{"compound": "BPSG dielectric containing three boron and two phosphorus atoms per 14 silicon atoms (represented by Si₂₈B₆P₄O₇₅)", "system": "reaction B-O + HCl → B-Cl + H-O of one molecule with one B-O bond, single representative site, bond length 1.38 Å, bond angle 142° at the leaving O, nearest neighbors 3 O for the attacked B and 1 B and 1 P for the leaving O", "method": "transition-state theory on r2SCAN+rVV10", "remark": "not checked against measurements; the glass is a bond-switching model; no tunnelling or back reaction", "log10 of the prefactor in s⁻¹ (including the zero-point term, 25 °C)": 12.7, "log10 of the rate constant in s⁻¹ (once the molecule is beside the bond, 400 °C)": 0.3, "log10 of the rate per bond in s⁻¹ (in equilibrium with the gas at 1 bar, 400 °C)": -5.7, "log10 of the prefactor in s⁻¹ (including the zero-point term, 400 °C)": 12.4, "log10 of the rate constant in s⁻¹ (once the molecule is beside the bond, 900 °C)": 5.3, "log10 of the rate per bond in s⁻¹ (in equilibrium with the gas at 1 bar, 900 °C)": -0.9}